Simulation summary

With HSE06 ΔSCF on r2SCAN+rVV10 geometries, we obtain for a surface Zr atom (bonded to 6 O, and to O of the adsorbate; 1.6 Å below the adsorbate-free surface's top heavy atom) beside intact adsorbed W(CO)6 on monoclinic ZrO<sub>2</sub>(-111) hydroxylated to 4.5 bridged OH groups/nm² (θ = 0.75 nm⁻²) (remark: its lab check passed, but had no case like this; its calibration, in a metal, may not carry over; less sure for a transition metal in a compound) a Zr 3d5/2 binding energy (referenced to the vacuum level of the adsorbate-free surface, calibrated to one measured line) of 185.92 eV.

With PBEsol ΔSCF on r2SCAN+rVV10 geometries, we obtain for a Zr atom (bonded to 4 N, and to Ni and Si of the surface) of intact adsorbed Zr(NMe2)4 on bare NiSi (010) substrate (Pnma axes, b < a, c) (θ = 0.44 nm⁻²) (remark: its lab check passed, but had no case like this; the thin slab distorts; the surface is metastable, as it has a lower form; partly dissociated, with a bond stretched by over 18%; its calibration, in a metal, may not carry over; less sure for a transition metal in a compound) a Zr 3d5/2 core-level binding energy (CLBE, Fermi-level reference, aligned to one measured peak) of 180.29 eV.

Calculations on a Zr atom (in C7H11NZr; bonded to N and 5 C, and to 4 O of the surface) of the adsorbed product of the step O-H* + O-Zr(C5H5)(NMe2)2* → (O)2Zr(C5H5)(NMe2)* + HNMe2 (earlier: ZrCp(NMe2)3 binds at O-H and loses NMe2 as HNMe2) on hydroxylated monoclinic HfO<sub>2</sub>(-111) surface (2.3 terminal OH/nm², 2.3 bridging OH/nm²) (θ = 0.76 nm⁻²) with HSE06 ΔSCF on r2SCAN+rVV10 geometries (remark: its lab check passed, but had no case like this; its calibration, in a metal, may not carry over; the product may have lower forms; less sure for a transition metal in a compound) yield a Zr 3d5/2 binding energy (referenced to the vacuum level of the adsorbate-free surface, calibrated to one measured line) of 185.88 eV.

Calculations on a Zr atom (in C4H12N2Zr; bonded to 2 N, and to 3 O of the surface) of the adsorbed product of the step O-H* + O-Zr(NMe2)3* → (O)2Zr(NMe2)2* + HNMe2 (earlier: Zr(NMe2)4 binds at O-H and loses NMe2 as HNMe2) on hydroxylated (0001) surface of hexagonal La<sub>2</sub>O<sub>3</sub> with 10.0 OH groups per nm² (θ = 0.83 nm⁻²) with HSE06 ΔSCF on r2SCAN+rVV10 geometries (remark: its lab check passed, but had no case like this; one of several forms of this termination; the surface is metastable, as it has a lower form; its calibration, in a metal, may not carry over; the product may have lower forms; a little less sure, as it converged slowly; less sure for a transition metal in a compound) yield a Zr 3d5/2 binding energy (referenced to the vacuum level of the adsorbate-free surface, calibrated to one measured line) of 183.71 eV.

With HSE06 ΔSCF on r2SCAN+rVV10 geometries, we obtain for a Zr atom (in C9H24N3Zr; bonded to 3 N, and to 2 N of the surface) of the adsorbed product of the step N-H* + Zr(NEtMe)4 → N-Zr(NEtMe)3* + HNEtMe on NH<sub>2</sub>- and NH-covered beta-phase Si<sub>3</sub>N<sub>4</sub>(0001) (6.0 and 6.0 per nm², respectively) (θ = 0.67 nm⁻²) (remark: its lab check passed, but had no case like this; its calibration, in a metal, may not carry over; the product may have lower forms; less sure for a transition metal in a compound) a Zr 3d5/2 binding energy (referenced to the vacuum level of the adsorbate-free surface, calibrated to one measured line) of 184.30 eV.

Calculations on a Zr atom (in C9H17N2Zr; bonded to 2 N and 5 C, and to N of the surface) of the adsorbed product of the step ZrCp(NMe2)3 → Zr(C5H5)(NMe2)2* + NMe2* on clean TiN(100) (θ = 0.86 nm⁻²) with RPBE ΔSCF on r2SCAN+rVV10 geometries (remark: its lab check passed, but had no case like this; the program warned about the relaxation's electronic state; its calibration, in a metal, may not carry over; the product may have lower forms; less sure for a transition metal in a compound) yield a Zr 3d5/2 core-level binding energy (CLBE, Fermi-level reference, aligned to one measured peak) of 179.94 eV.